LAK run on NbOCl2 (P21/c, monoclinic) finished: computed difference between the direct and fundamental band gaps (LAK) = 0.12 eV